First-principles data

germanium, defect pair of a substitutional S atom and a substitutional S atom ($\mathrm{S_{Ge}}$–$\mathrm{S_{Ge}}$) by HSE06 => association energy for p-type limit, E$_{F}$ = E$_{v}$ (energy cost of separating the pair) 1.52 eV, association energy for E$_{F}$ = E$_{v}$ + E$_{g}$/2 (energy cost of separating the pair) 2.10 eV, association energy for n-type limit, E$_{F}$ = E$_{c}$ (energy cost of separating the pair) 1.51 eV, association energy for neutral pair from neutral constituents (energy cost of separating the pair) 1.51 eV
cadmium diarsenide [I4$_{1}$22, #98], As-site S ($\mathrm{S_{As}}$), at the defect's most favorable μ limit by r2SCAN+rVV10 with HSE06 band edges (remark: further charges may be stable) => defect formation energy ΔH$_{D}$,q (q = +1, E$_{F}$ = E$_{V}$) 0.53 eV, defect formation energy ΔH$_{D}$,q (q = 0, E$_{F}$ = E$_{V}$) 1.45 eV, defect formation energy ΔH$_{D}$,q (q = -1, E$_{F}$ = E$_{V}$) 3.15 eV
AlMoO(PO$_{4}$)$_{2}$ [P4/ncc, #130], neutral P vacancy defect ($\mathrm{Vac_{P}}$), P-rich chemical potentials by r2SCAN+U => defect formation energy 10.90 eV
Sc$_{0.75}$Mg$_{0.25}$B$_{2}$ [P6/mmm, #191], random solid solution by r²SCAN => volume 9.9 Å3/atom